Q: What does B1WC give for MgCu2GeTe4 [I-42m]?
A: The calculated VBM–CBM gap is 0.9 eV.

Q: What does DFT-LDA give for CoC2N2S2 [C2/m] (at 2 GPa)?
A: The magnetization M is 0.1 μB per atom.

Task: estimate the LAK result for intermetallic TiRh2Pd [P4/mmm].
Answer: ΔE_f -0.5 eV per atom

Q: What does DFT-LDA give for intermetallic LiHfPtAl [F-43m]?
A: The effective mass of electrons is 1.92 m0.

Q: What does HSE06 hybrid DFT give for Mg2ZnS2Se [Cmc2_1]?
A: The calculated VBM–CBM gap is 3.8 eV.

Q: What does BEEF-vdW give for intermetallic V4Pt [C2/m]?
A: The DOS within ~0.2 eV of E_F is 1.146 states/eV per atom.

Task: estimate the DFT (PBEsol) result for intermetallic TaRhNi4 [F-43m].
Answer: ΔE_f -0.3 eV per atom

Q: What does DFT (PBEsol) give for the zinc cadmium mercury oxide ZnCdHgO3 [P1]?
A: The calculated VBM–CBM gap is 0.0 eV.

Task: estimate the WC+SOC result for SbRh3 [Pm-3m] (-1.2% biaxial strain in the (001) plane).
Answer: DOS within ~0.2 eV of E_F 0.597 states/eV per atom and ⟨v_F⟩ 3.174 10⁵ m/s

Task: estimate the DFT (PBEsol) result for the sodium strontium tin bromide Na2SrSnBr6 [R3].
Answer: c33 24.71 GPa, c44 8.54 GPa, Poisson's ratio from the Hill-averaged bulk and shear moduli 0.356, longitudinal sound speed in the polycrystalline material 2.745 km s⁻¹, S-wave velocity of the polycrystalline material 1.298 km s⁻¹ and Debye temperature from elastic constants 136.2 K

Q: What does r2SCAN meta-GGA give for Ga3BP4 [P-4m2]?
A: The ΔE_f is -0.3 eV per atom.

Q: What does rVV10 give for ZnBr2 [P42/nmc]?
A: The calculated VBM–CBM gap is 2.5 eV.

Task: estimate the DFT (PBEsol) result for the hafnium zinc aluminum oxide Hf4ZnAlO2 [P-6m2] (remark: doubtful: it relaxed to a cell whose proportions differ from the given one's by over 8%).
Answer: lowest zone-center optical phonon frequency (negative if imaginary) 46.49 cm^-1

Q: What does r2SCAN meta-GGA give for HgCdSSe [P6_3mc] (remark: doubtful: the gap is so narrow that the bands may be inverted)?
A: The hole effective mass (harmonic mean over directions) is 0.085 m0.

Task: estimate the PET-OMAD-S (machine-learned potential) result for Hg3SeTe2 [I-4m2] (uniaxial strain ε = -2.25% along [100]).
Answer: lowest zone-center optical phonon frequency (negative if imaginary) 12.37 cm^-1

Q: What does r2SCAN meta-GGA give for intermetallic TiCr2Mn [F-43m] (remark: doubtful: a missing or small moment may come from starting with too little spin, or none)?
A: The ΔE_f is 0.2 eV per atom.

Q: What does r2SCAN meta-GGA give for the scandium indium aluminum nitride Sc2InAlN4 [C2/m]?
A: The ΔE_f is -1.4 eV per atom.

Task: estimate the MACE-MPA-0 (machine-learned potential) result for the yttrium zirconium tin carbide YZrSnC [P6_3mc].
Answer: bulk modulus K 81 GPa

Q: What does DFT (PBEsol) give for In3Ga3SbAs5 [Pmm2]?
A: The bulk modulus K is 58 GPa.

Task: estimate the DFT (PBEsol) result for SnZn4Se5 [I-4].
Answer: ΔE_f -0.5 eV per atom

Q: What does HSE06+D3 give for H6S2IBr [R3m]?
A: The volume per atom is 17 Å³/atom.

Task: estimate the r2SCAN meta-GGA result for Nb3WMo4 [P4/mmm].
Answer: DOS within ~0.2 eV of E_F 0.520 states/eV per atom

Task: estimate the AM05 result for the tantalum hafnium molybdenum phosphide TaHfMo2P4 [Amm2].
Answer: DOS within ~0.2 eV of E_F 0.302 states/eV per atom

Task: estimate the r²SCAN+D3(BJ)-ATM+SOC result for tantalum disulfide (TaS2) [Cm].
Answer: DOS within ~0.4 eV of E_F 0.589 states/eV per atom